{"compound": "a-InGaZnO (In:Ga:Zn = 5:1:3)", "system": "O atom (bonded to 2 In and 2 Zn; 3.21 Å from the defect) at an O vacancy holding one H (charge -1; as H on metal; the missing O was bonded to 3 In and 1 Zn; nearest metals In at 1.9 Å, Zn at 2.3 Å, In at 2.3 Å, In at 2.5 Å and In at 3.7 Å)", "method": "LAK on r2SCAN geometries", "remark": "such values missed their lab check; a learned potential made the glass; it may ionize in a larger cell; metals trap two of the electrons, and in HSE06 such forms are almost never as stable as charge +1", "nuclear quadrupole coupling constant C_Q of ¹⁷O [MHz]": 2.25}
{"compound": "monoclinic IGZO (InGaZnO4)", "space_group": "P2/m, #10", "system": "Co at the Ga position, Ga and Zn ordered in rows, charge 0, spin 2, about Cs symmetry, nucleus: Ga with 5 O at 1.88 to 2.10 Å, 3.08 Å from the atom with the most spin", "method": "PBEsol on HSE06 geometries", "remark": "the isotropic part lacks core polarization", "A_iso(⁶⁹Ga) [MHz]": -13.5, "b(⁶⁹Ga) (axial hf term, A∥ = a + 2b) [MHz]": 0.41}
{"compound": "cleavage of the MgBr–Br bond in gas-phase MgBr2", "method": "B2GP-PLYP-D3(BJ)//ωB97X-D3(BJ)", "remark": "not checked against measurements", "energy required to break the bond at T = 0 K [eV]": 4.03}
{"compound": "surface-bound Co(CH3N(CH3)CH2CHN(CH3)CH3) on cobalt (0001)", "method": "r2SCAN+rVV10//rev-vdW-DF2", "remark": "the same calculation in rev-vdW-DF2 missed its lab check", "formation energy relative to Co(s), CH4(g), NH3(g) and H2(g) [eV]": 5.95}
{"compound": "amorphous SiO2 surface carrying 4.1 × 10¹⁴ OH/cm²", "system": "band of the Si-O stretch of OH bonded to Si (mixed with the motion of the slab's own bonds; bend of OH bonded to Si; the higher in wavenumber of 2 such; 3 modes per cell) at the reacting site after the step O-H* + O-MoCl4* → (O)2MoCl3* + HCl (earlier: MoCl5 binds at O-H and loses Cl as HCl), computational cell 1.5 nm² in area", "method": "rev-vdW-DF2", "remark": "one small patch, and a learned potential made the glass; the product may have lower forms", "mean bond distance of the stretching bonds [angstrom]": 1.624}
{"compound": "cubic cobalt disilicide (CoSi2)", "space_group": "Fm-3m, #225", "system": "Cl at the Co position", "method": "r²SCAN", "relaxation volume in a 192-site supercell [Å3]": 15.9, "d_min(defect–Si) [angstrom]": 2.62, "Bader net charge of the chlorine atom forming the defect [e]": -0.87}
{"compound": "a-InGaZnO (In:Ga:Zn = 2:3:1)", "system": "18 O atoms (those within 4 Å of the defect) at an O vacancy holding one H (charge -1; as H on metal; the missing O was bonded to 2 In, 1 Ga and 1 Zn; nearest metals In at 1.5 Å, In at 1.8 Å, In at 2.6 Å, In at 2.8 Å and Ga at 3.4 Å)", "method": "r²SCAN", "remark": "not checked against measurements; a learned potential made the glass; metals trap two of the electrons, and in HSE06 such forms are almost never as stable as charge +1; without the cell's charged background, about 0.2 eV higher per unit of positive charge", "average initial-state O 1s core-level binding energy shift relative to the same atoms in the defect-free structure [eV]": 0.07}
{"compound": "non-crystalline Al2O3 with 7.2 surface OH groups per square nanometer", "system": "reaction C2H5O* + H2 → C2H6O + H* at a full inhibitor layer of iodoethane (bound by EtI + H* → C2H5* + HI; 4.5 per nm²), 1.11 nm² of surface per supercell", "method": "rev-vdW-DF2//r2SCAN+rVV10", "remark": "r2SCAN+rVV10 missed its lab check on layers' densities and losses; a lower path may exist; one patch of a glass that a learned potential made; the slab has a lower form", "E_a from the adsorbed state [eV]": 1.68, "energy of the transition state with respect to the separated reactants [eV]": 1.56}
{"compound": "orthorhombic CoYC2", "space_group": "Amm2, #38", "system": "structure optimized with r2SCAN, axes chosen so that c > b > a", "method": "PBEsol + Boltzmann transport with a constant relaxation time", "remark": "the same calculation in r2SCAN missed its lab check on Hall coefficients for a constant mean free path; the mean Hall coefficient's sign depends on the scattering that is assumed", "low-field Hall coefficient R_0 for H ∥ a at T = 295 K [×10⁻¹⁰ m³/C]": 5.83, "ordinary low-field Hall coefficient R_H for B ∥ b at 295 K (negative for electrons) [×10⁻¹⁰ m³/C]": 2.19, "ordinary part of the weak-field Hall coefficient at 295 K for H//c (R_H < 0 if electron-like) [×10⁻¹⁰ m³/C]": -7.79, "direction-averaged initial slope dρ_H/dB of the ordinary Hall resistivity at 295 K (negative if electron-like) [×10⁻¹⁰ m³/C]": 0.076}
{"compound": "gas-phase dissociation GaH2(OEt)⁺ → GaH2 + OEt⁺ (rearranged)", "method": "ωB97M-V//ωB97X-D3(BJ)", "remark": "not checked against measurements", "D(0 K) [eV]": 1.05}
{"compound": "one Au atom on free-standing pristine hexagonal bilayer SiO2", "method": "HSE06+rVV10 on r2SCAN+rVV10 geometries", "remark": "not checked against measurements; a trap on the path costs more to leave", "energy barrier for passing through the monolayer from the landing site [eV]": 0.64}
{"compound": "Co adatom on Cu(110)", "method": "r2SCAN+rVV10", "shortest adatom–Cu bond length at the global-minimum site [angstrom]": 2.34, "perpendicular height over the clean surface's highest atom, in the most favorable site [angstrom]": 1.11, "net Bader charge at the lowest-energy adsorption site [e]": 0.16, "abs(m_s) of the adatom from Hirshfeld partitioning, lowest-energy adsorption site [Bohr magnetons]": 2.05}
{"compound": "pristine m-WO3(001)", "system": "ordered monolayer of the phosphonic acid C10H6F17O3P (R-PO(OH)2 → RPO3H* + H*, R = 1H,1H,2H,2H-perfluorodecyl, H* on a surface anion), surface density 1.84 molecules per nm², 1 in each cell", "method": "rev-vdW-DF2", "remark": "this kind of calculation missed its lab check; such tilts were far too large; protons moved, so the layer isn't quite the equation's product", "chain tilt angle from the surface normal [°]": 65}
{"compound": "hexagonal aluminum nitride (AlN)", "space_group": "P63mc, #186", "system": "WZ, [0001] tension, other σ_ij = 0", "method": "r²SCAN", "d(Al–N) of the most stretched bond at tensile strain ε = 12.5% [angstrom]": 2.095, "d(Al–N) of the most stretched bond at tensile strain ε = 15% [angstrom]": 2.173, "d(Al–N) of the most stretched bond at tensile strain ε = 15.8% [angstrom]": 2.200, "d(Al–N) of the most stretched bond at tensile strain ε = 17.5% [angstrom]": 2.268, "d(Al–N) of the most stretched bond at tensile strain ε = 20% [angstrom]": 2.396}
{"compound": "SiFI3 adsorbed on C49 TiSi2(021) with Si termination (a < c < b setting)", "method": "optB88-vdW//rev-vdW-DF2", "remark": "the same calculation in rev-vdW-DF2 missed its lab check; some starts fell apart, so it may be short-lived", "adsorption energy ΔE_ads (exothermic negative) [eV]": -0.70, "formation energy referenced to gas-phase HF, SiH4, HI and H2 [eV]": -3.98}
{"compound": "SiClCH2CHCH2* → CH2CHCH2* + SiCl* on Si-terminated RhSi(011) (MnP type, lattice parameters b < a < c)", "method": "harmonic transition-state theory on RPBE//rev-vdW-DF2", "lg(k_fwd/s⁻¹) at 200 °C": 9.7, "lg(k_fwd/s⁻¹) at 300 °C": 10.5, "lg(k_fwd/s⁻¹) at 400 °C": 11.0, "log10(k_rev/s⁻¹) at 300 °C, per site at unit coverages": 7.2}